Computed values

bare Ru(0001) compared with GaN(0001) (0.75 ML OH and 0.25 ML H₂O on the top-layer Ga sites), initial uptake of RuO4 with no inhibitor, at 10 Pa precursor | transition-state theory on optB88-vdW//r2SCAN+rVV10 (no better than guessing on published processes) (remark: r2SCAN+rVV10 missed its lab check on sticking probabilities; first steps on ideal surfaces, not a film's selectivity; the limits are for a further step that takes 1 s or no time; the slab has a lower form; this approach missed its lab check on selectivity; uptake on GaN is rough; uptake on Ru(0001) may be too high) | lower estimate of log10 of the relative uptake rate, Ru(0001) vs. GaN, at T = 150 °C 11.2 | lower estimate of log10 of the relative uptake rate, Ru(0001) vs. GaN, at T = 250 °C 9.9 | lower estimate of log10 of the relative uptake rate, Ru(0001) vs. GaN, at T = 350 °C 9.1 | upper limit of log10 of the uptake rate on Ru(0001) over that on GaN at 150 °C 21.7 | upper limit of log10 of the uptake rate on Ru(0001) over that on GaN at 250 °C 20.8 | upper limit of log10 of the uptake rate on Ru(0001) over that on GaN at 350 °C 20.2